Relaxed structures from a DFT study of P on Ga's site at the As core of the 30° Shockley partial in GaAs (F-43m)

They can include metastable forms and reference structures, such as a clean host or a free molecule. Learned potentials proposed many of the starting structures, and made any amorphous part.

The defect in the dipole's cell (As288Ga287P, charge +1, net moment 1 μB), relaxed in r2SCAN:
576
Lattice="21.4436 -19.6645 0.9696 20.3312 19.6645 -0.8532 0 0 16.0337" pbc="T T T"
As 12.495 9.413 -0.368
Ga 28.724 10.221 -0.282
As 17.197 6.139 -0.189
As 24.151 6.122 -0.153
Ga 19.521 6.946 -0.153
Ga 26.458 6.935 -0.204
As 19.493 9.397 -0.165
As 26.427 9.389 -0.208
Ga 14.833 10.218 -0.237
Ga 21.811 10.209 -0.157
As 14.859 12.677 -0.208
Ga 17.276 3.693 -0.124
Ga 24.218 3.669 -0.099
As 21.813 12.664 -0.121
Ga 17.192 13.488 -0.133
Ga 24.123 13.479 -0.147
As 24.151 15.935 -0.07
Ga 22.024 0.4 0.046
As 17.257 15.943 -0.046
Ga 19.588 16.777 -0.018
As 12.899 -0.39 0.147
Ga 15.209 0.453 0.096
As 17.564 -3.689 0.223
Ga 26.862 -2.858 0.235
As 31.645 -3.585 0.393
Ga 12.967 -2.916 0.358
Ga 10.729 -6.312 0.482
Ga 31.625 -6.065 0.491
As 10.747 -3.89 0.482
As 8.393 -7.004 0.6
Ga 6.117 -2.907 0.724
Ga 34.002 -2.808 0.86
As 6.189 -0.428 0.865
Ga 3.93 0.444 0.978
As 41.231 -0.424 1.101
Ga 38.938 0.411 1.161
As 4.218 2.89 1.2
Ga 6.565 3.711 1.247
As 34.165 -0.367 1.28
As 6.631 6.16 1.356
As 11.381 2.832 1.549
Ga 34.489 3.743 1.507
As 34.526 6.186 1.539
Ga 8.975 6.938 1.541
Ga 11.329 10.258 1.611
As 9.654 -0.523 1.684
As 32.19 2.992 1.675
As 13.672 6.118 1.71
Ga 29.908 6.99 1.673
As 29.89 9.431 1.697
Ga 13.757 3.662 1.783
Ga 27.679 3.675 1.849
As 27.621 6.132 1.79
Ga 16.013 6.936 1.8
As 15.997 9.394 1.78
As 22.969 9.395 1.842
Ga 18.326 10.209 1.836
Ga 25.28 10.211 1.806
As 25.282 12.671 1.838
As 18.431 2.856 1.907
As 25.38 2.854 1.909
Ga 20.748 3.673 1.919
As 20.681 6.125 1.859
Ga 22.996 6.94 1.852
As 18.342 12.666 1.874
Ga 20.663 13.485 1.894
As 23.216 -0.421 2.048
As 30.042 -0.41 1.953
Ga 25.519 0.401 2.008
P 11.743 0.509 1.988
As 20.716 15.942 1.978
Ga 23.032 16.774 1.962
As 16.269 -0.423 2.13
Ga 18.574 0.408 2.072
As 18.731 -16.79 2.21
Ga 21.04 -15.957 2.175
As 21.044 -3.687 2.196
Ga 16.415 -2.879 2.228
Ga 23.357 -2.871 2.193
As 21.105 -13.502 2.252
Ga 16.497 -12.674 2.315
Ga 23.422 -12.681 2.258
As 16.503 -10.224 2.341
As 23.448 -10.226 2.289
Ga 18.811 -9.409 2.295
Ga 25.771 -9.41 2.328
As 18.79 -6.956 2.282
As 25.767 -6.954 2.305
Ga 21.102 -6.14 2.261
As 14.124 -3.719 2.347
As 28.052 -3.678 2.283
Ga 30.374 -2.821 2.319
Ga 14.16 -6.177 2.364
Ga 28.093 -6.133 2.374
Ga 9.627 -2.975 2.435
Ga 32.171 0.651 2.376
As 30.449 -10.254 2.475
Ga 11.876 -9.45 2.472
As 11.862 -7.004 2.505
As 32.795 -6.933 2.531
Ga 7.258 -6.176 2.621
As 7.299 -3.711 2.676
Ga 35.138 -6.149 2.755
As 35.194 -3.693 2.842
Ga 7.474 0.476 2.771
Ga 37.55 -2.89 2.937
As 2.845 -0.424 2.977
Ga 0.555 0.422 3.035
As 37.793 -0.437 3.147
Ga 35.509 0.364 3.245
As 7.785 2.866 3.247
As 35.617 2.853 3.461
Ga 10.172 3.553 3.586
As 10.172 6.047 3.561
Ga 33.378 6.983 3.563
As 12.494 9.403 3.641
Ga 31.083 3.842 3.69
As 31.049 6.258 3.681
Ga 12.492 6.93 3.693
Ga 28.734 10.215 3.721
As 14.909 2.828 3.838
As 28.839 2.858 3.841
As 17.184 6.117 3.821
Ga 26.464 6.944 3.8
As 19.49 9.39 3.842
As 26.431 9.396 3.799
Ga 14.828 10.219 3.773
Ga 21.809 10.209 3.85
As 14.849 12.68 3.803
As 21.915 2.852 3.932
Ga 17.244 3.663 3.888
Ga 24.219 3.669 3.907
As 24.158 6.123 3.853
Ga 19.51 6.935 3.855
As 21.822 12.667 3.884
Ga 17.182 13.487 3.88
Ga 24.136 13.488 3.859
As 24.193 15.949 3.931
Ga 22.059 0.402 4.042
Ga 28.912 0.378 3.978
As 17.238 15.942 3.973
Ga 19.566 16.774 3.995
As 19.762 -0.42 4.067
As 26.626 -0.423 4.056
Ga 15.045 0.383 4.104
As 22.184 -16.781 4.173
Ga 17.577 -15.966 4.232
Ga 24.508 -15.947 4.182
As 17.581 -3.695 4.23
As 24.53 -3.691 4.221
Ga 19.882 -2.871 4.191
As 17.638 -13.507 4.302
As 24.581 -13.494 4.265
Ga 19.947 -12.684 4.265
Ga 26.909 -12.676 4.325
As 19.964 -10.228 4.296
As 26.948 -10.218 4.346
Ga 22.279 -9.41 4.29
As 22.265 -6.956 4.274
Ga 17.633 -6.149 4.289
Ga 24.585 -6.143 4.294
Ga 26.849 -2.866 4.252
As 12.769 -0.568 4.297
As 13.049 -10.246 4.443
Ga 15.35 -9.423 4.358
As 15.331 -6.974 4.355
As 29.299 -6.932 4.404
As 31.661 -3.583 4.397
Ga 12.979 -2.982 4.386
Ga 29.283 -9.403 4.452
Ga 10.669 -6.164 4.498
Ga 31.63 -6.065 4.497
As 10.653 -3.682 4.531
As 8.382 -6.998 4.611
Ga 6.179 -2.896 4.726
As 6.429 -0.431 4.828
Ga 34.042 -2.846 4.853
Ga 4.09 0.422 4.942
Ga 32.256 0.647 4.86
As 41.159 -0.425 5.127
Ga 38.869 0.414 5.203
As 4.245 2.878 5.199
As 34.381 -0.433 5.275
Ga 6.584 3.692 5.265
As 6.644 6.148 5.356
Ga 34.51 3.748 5.486
As 34.534 6.189 5.547
Ga 8.991 6.918 5.534
As 32.227 2.972 5.638
Ga 11.328 10.257 5.617
As 11.389 2.75 5.685
As 13.675 6.108 5.725
Ga 29.901 6.998 5.711
As 29.887 9.436 5.717
Ga 13.718 3.645 5.806
Ga 27.669 3.679 5.828
As 27.615 6.135 5.799
Ga 16.009 6.934 5.809
As 15.998 9.392 5.786
As 22.96 9.384 5.85
Ga 18.327 10.206 5.843
Ga 25.269 10.193 5.815
As 30.242 -0.352 5.947
As 18.432 2.852 5.911
As 25.373 2.853 5.918
Ga 20.746 3.669 5.923
As 20.679 6.12 5.865
Ga 22.993 6.932 5.856
As 25.258 12.644 5.852
As 18.346 12.663 5.877
Ga 20.666 13.485 5.896
Ga 18.594 0.404 6.046
Ga 25.481 0.401 6.046
As 20.723 15.942 5.974
Ga 23.038 16.781 5.952
As 16.302 -0.433 6.075
As 23.189 -0.423 6.075
As 18.716 -16.787 6.223
Ga 21.029 -15.954 6.187
As 21.04 -3.688 6.211
Ga 16.426 -2.885 6.231
Ga 23.351 -2.873 6.206
As 21.099 -13.499 6.262
Ga 16.503 -12.672 6.322
Ga 23.416 -12.673 6.269
As 23.447 -10.218 6.297
Ga 18.81 -9.408 6.308
Ga 25.773 -9.402 6.338
As 18.788 -6.955 6.298
As 25.774 -6.945 6.313
Ga 21.099 -6.14 6.274
As 28.075 -3.658 6.287
Ga 30.402 -2.784 6.317
Ga 11.621 0.352 6.293
As 16.503 -10.222 6.357
Ga 11.875 -9.457 6.448
As 11.867 -7.015 6.449
Ga 14.174 -6.209 6.38
Ga 28.104 -6.119 6.38
As 14.155 -3.767 6.357
As 30.454 -10.268 6.474
As 32.791 -6.933 6.541
Ga 7.227 -6.218 6.64
Ga 9.523 -3.015 6.644
As 7.226 -3.776 6.72
Ga 35.132 -6.148 6.774
As 35.178 -3.69 6.877
As 2.875 -0.416 6.916
Ga 37.529 -2.879 6.957
Ga 0.582 0.422 6.991
Ga 7.353 0.442 6.958
As 37.71 -0.42 7.202
As 9.511 -0.621 7.274
Ga 35.413 0.442 7.335
As 7.754 2.859 7.279
As 35.599 2.9 7.482
Ga 10.144 3.602 7.593
As 10.157 6.079 7.583
Ga 33.37 6.985 7.571
As 12.496 9.408 7.648
Ga 31.085 3.723 7.676
As 31.068 6.176 7.679
Ga 12.489 6.937 7.697
Ga 28.721 10.217 7.733
As 14.946 2.849 7.842
As 28.812 2.882 7.839
As 17.195 6.132 7.828
Ga 26.456 6.932 7.811
As 26.425 9.384 7.809
Ga 14.832 10.216 7.779
As 14.859 12.676 7.808
Ga 28.998 0.438 7.912
As 21.909 2.85 7.942
Ga 17.261 3.682 7.893
Ga 24.216 3.668 7.917
As 24.149 6.12 7.863
Ga 19.517 6.941 7.863
As 19.49 9.393 7.851
Ga 21.807 10.205 7.859
As 21.807 12.66 7.895
Ga 17.191 13.487 7.883
Ga 24.115 13.475 7.868
As 24.139 15.93 7.944
As 26.696 -0.41 8.033
As 17.256 15.942 7.969
Ga 19.586 16.777 7.997
As 19.722 -0.418 8.088
Ga 15.216 0.413 8.079
Ga 22.025 0.399 8.063
As 22.191 -16.783 8.171
Ga 17.577 -15.96 8.249
Ga 24.515 -15.95 8.179
As 17.57 -3.692 8.249
As 24.539 -3.682 8.228
Ga 19.873 -2.869 8.206
As 12.977 -0.47 8.179
As 17.636 -13.502 8.316
As 24.585 -13.496 8.263
Ga 19.945 -12.681 8.277
Ga 26.916 -12.685 8.325
As 19.966 -10.225 8.307
Ga 22.281 -9.406 8.3
As 22.27 -6.952 8.283
Ga 17.624 -6.147 8.304
Ga 24.59 -6.136 8.301
Ga 12.991 -2.932 8.338
Ga 26.86 -2.857 8.252
As 26.949 -10.224 8.35
Ga 15.341 -9.431 8.377
As 15.323 -6.983 8.385
As 29.296 -6.937 8.409
As 31.645 -3.585 8.408
As 13.028 -10.229 8.454
Ga 29.285 -9.411 8.452
Ga 10.729 -6.316 8.497
Ga 31.624 -6.066 8.506
As 10.76 -3.905 8.507
As 8.392 -7.012 8.617
Ga 6.099 -2.902 8.74
Ga 34.003 -2.808 8.876
As 6.138 -0.426 8.879
Ga 3.901 0.447 8.985
As 41.228 -0.424 9.116
Ga 38.936 0.41 9.177
As 4.215 2.889 9.214
As 34.167 -0.367 9.297
Ga 6.571 3.697 9.271
As 6.633 6.152 9.373
Ga 34.489 3.744 9.525
Ga 8.977 6.939 9.547
As 34.525 6.186 9.558
Ga 11.329 10.259 9.624
As 11.425 2.812 9.665
As 32.19 2.993 9.693
As 13.69 6.135 9.727
Ga 29.907 6.99 9.69
As 29.89 9.43 9.714
As 9.582 -0.625 9.796
Ga 13.74 3.681 9.798
As 27.62 6.131 9.807
Ga 16.02 6.949 9.816
As 16.003 9.404 9.797
Ga 25.271 10.198 9.822
As 18.431 2.857 9.923
As 25.379 2.854 9.925
Ga 20.745 3.671 9.934
Ga 27.678 3.674 9.866
As 20.68 6.123 9.876
Ga 22.993 6.934 9.868
As 22.962 9.387 9.859
Ga 18.329 10.214 9.853
As 18.343 12.669 9.89
As 25.263 12.65 9.853
Ga 20.662 13.487 9.91
As 30.043 -0.409 9.97
Ga 25.516 0.401 10.027
As 20.712 15.942 9.994
Ga 23.026 16.775 9.976
As 16.279 -0.416 10.141
As 23.212 -0.42 10.07
Ga 11.76 0.404 10.093
Ga 18.578 0.41 10.091
As 18.729 -16.791 10.226
Ga 21.037 -15.957 10.19
As 21.044 -3.685 10.219
Ga 16.413 -2.869 10.249
Ga 23.356 -2.869 10.213
As 21.104 -13.502 10.268
Ga 16.497 -12.674 10.338
Ga 23.421 -12.68 10.273
As 23.448 -10.225 10.304
Ga 18.81 -9.407 10.316
Ga 25.771 -9.407 10.342
As 18.789 -6.954 10.306
As 25.766 -6.953 10.32
Ga 21.101 -6.138 10.281
As 28.053 -3.677 10.297
Ga 30.374 -2.821 10.335
As 16.502 -10.223 10.371
Ga 14.157 -6.166 10.39
Ga 28.093 -6.132 10.386
As 14.121 -3.709 10.356
Ga 9.555 -3.015 10.432
Ga 32.172 0.652 10.393
As 30.449 -10.253 10.486
Ga 11.876 -9.451 10.489
As 11.864 -7.007 10.521
As 32.796 -6.931 10.546
Ga 7.233 -6.206 10.634
As 7.251 -3.76 10.689
Ga 35.139 -6.148 10.77
Ga 7.492 0.419 10.76
As 35.195 -3.692 10.858
Ga 37.552 -2.89 10.954
As 2.834 -0.424 10.992
Ga 0.549 0.421 11.053
As 37.797 -0.438 11.166
Ga 35.511 0.364 11.263
As 7.786 2.835 11.258
As 35.617 2.853 11.479
Ga 10.153 3.61 11.569
As 10.159 6.088 11.585
Ga 33.378 6.986 11.583
Ga 31.083 3.844 11.708
As 31.049 6.26 11.699
Ga 12.491 6.943 11.699
As 12.496 9.413 11.657
Ga 28.736 10.217 11.738
As 14.926 2.86 11.849
As 17.191 6.129 11.837
Ga 26.464 6.944 11.817
As 26.432 9.396 11.815
Ga 14.83 10.225 11.788
As 14.851 12.686 11.82
As 21.915 2.853 11.948
As 28.84 2.86 11.858
Ga 17.256 3.678 11.905
Ga 24.22 3.669 11.924
As 24.158 6.123 11.87
Ga 19.516 6.941 11.872
As 19.492 9.395 11.859
Ga 21.81 10.21 11.867
As 21.82 12.667 11.902
Ga 17.184 13.49 11.898
Ga 24.132 13.485 11.875
As 24.183 15.946 11.948
Ga 28.913 0.379 11.995
As 17.24 15.945 11.992
Ga 19.568 16.775 12.014
As 19.752 -0.416 12.095
As 26.626 -0.423 12.073
Ga 15.063 0.421 12.109
Ga 22.053 0.403 12.066
As 22.179 -16.782 12.186
Ga 24.501 -15.946 12.191
As 24.532 -3.69 12.239
Ga 19.878 -2.867 12.213
As 12.742 -0.435 12.214
Ga 17.578 -15.968 12.25
As 17.64 -13.51 12.321
As 24.579 -13.493 12.279
Ga 19.948 -12.685 12.283
Ga 26.907 -12.673 12.334
As 19.966 -10.229 12.314
Ga 22.281 -9.41 12.307
As 22.267 -6.956 12.292
Ga 17.629 -6.14 12.311
Ga 24.587 -6.142 12.311
As 17.574 -3.686 12.253
Ga 12.94 -2.886 12.341
Ga 26.85 -2.866 12.268
As 26.947 -10.215 12.359
Ga 15.345 -9.408 12.385
As 15.322 -6.952 12.386
As 29.298 -6.926 12.417
As 31.662 -3.582 12.413
As 13.048 -10.241 12.463
Ga 29.28 -9.395 12.459
Ga 10.672 -6.156 12.509
Ga 31.631 -6.063 12.511
As 10.642 -3.674 12.517
As 8.384 -6.997 12.623
Ga 6.167 -2.903 12.737
As 6.414 -0.437 12.828
Ga 34.044 -2.846 12.869
Ga 32.257 0.647 12.877
Ga 4.087 0.421 12.953
As 41.165 -0.425 13.152
Ga 38.873 0.412 13.224
As 4.235 2.878 13.207
Ga 6.57 3.694 13.244
As 34.381 -0.433 13.293
As 6.637 6.151 13.366
Ga 34.511 3.748 13.503
Ga 8.971 6.958 13.538
As 34.534 6.189 13.564
Ga 11.329 10.263 13.632
As 11.373 2.826 13.672
As 32.228 2.972 13.656
As 13.678 6.127 13.736
Ga 29.903 7.003 13.729
As 29.89 9.442 13.735
Ga 13.721 3.671 13.807
Ga 27.67 3.681 13.845
As 27.616 6.138 13.816
Ga 16.015 6.944 13.823
As 16.001 9.4 13.803
Ga 25.271 10.195 13.831
As 18.437 2.859 13.927
As 25.374 2.854 13.935
Ga 20.752 3.672 13.941
As 20.682 6.123 13.883
Ga 22.995 6.934 13.874
As 22.962 9.387 13.867
Ga 18.33 10.211 13.86
As 25.26 12.647 13.868
As 18.349 12.666 13.895
Ga 20.669 13.488 13.915
As 30.243 -0.352 13.964
As 20.727 15.944 13.994
Ga 23.043 16.782 13.972
As 16.267 -0.415 14.107
As 23.19 -0.423 14.094
Ga 18.576 0.412 14.075
Ga 25.482 0.401 14.064
As 18.717 -16.79 14.24
Ga 21.03 -15.956 14.204
As 21.04 -3.687 14.228
Ga 16.413 -2.867 14.248
Ga 23.352 -2.872 14.223
Ga 11.582 0.436 14.219
As 21.101 -13.501 14.279
Ga 16.503 -12.671 14.339
Ga 23.417 -12.674 14.284
As 23.45 -10.219 14.314
Ga 18.812 -9.407 14.324
As 18.789 -6.954 14.313
As 25.776 -6.944 14.329
Ga 21.101 -6.14 14.291
As 14.108 -3.67 14.349
As 28.077 -3.658 14.304
Ga 30.403 -2.784 14.334
As 16.505 -10.22 14.373
Ga 25.774 -9.401 14.353
Ga 14.153 -6.143 14.394
Ga 28.105 -6.119 14.396
As 30.447 -10.24 14.49
Ga 11.877 -9.446 14.467
As 11.864 -6.999 14.466
As 32.792 -6.929 14.558
Ga 9.527 -3.021 14.628
Ga 7.23 -6.218 14.651
As 7.229 -3.773 14.73
Ga 35.134 -6.146 14.791
As 35.179 -3.688 14.895
As 2.894 -0.416 14.942
Ga 7.347 0.451 14.944
Ga 37.53 -2.879 14.976
Ga 0.595 0.42 15.016
As 9.524 -0.605 15.2
As 37.71 -0.42 15.221
As 7.721 2.871 15.273
Ga 35.413 0.441 15.352
As 35.601 2.899 15.499
Ga 10.074 3.667 15.53
As 10.142 6.125 15.587
Ga 33.371 6.988 15.587
Ga 31.085 3.724 15.693
As 31.069 6.178 15.696
Ga 12.488 6.944 15.708
As 14.953 2.874 15.849
Ga 29 0.438 15.928
As 28.812 2.883 15.856
As 26.698 -0.41 16.049
As 21.911 2.851 15.96
As 19.719 -0.418 16.104
As 22.193 -16.783 16.189
Ga 24.516 -15.951 16.193
As 24.541 -3.684 16.244
Ga 19.87 -2.869 16.219
Ga 17.579 -15.961 16.265
As 17.638 -13.504 16.33
As 24.585 -13.497 16.281
Ga 19.947 -12.683 16.293
Ga 26.914 -12.683 16.336
As 19.969 -10.227 16.322
Ga 22.284 -9.408 16.316
As 22.272 -6.953 16.299
Ga 17.622 -6.145 16.316
Ga 24.592 -6.137 16.318
As 26.949 -10.223 16.367
Ga 15.337 -9.419 16.384
As 15.315 -6.964 16.381
As 29.295 -6.933 16.43
As 13.029 -10.225 16.469
Ga 29.281 -9.405 16.475
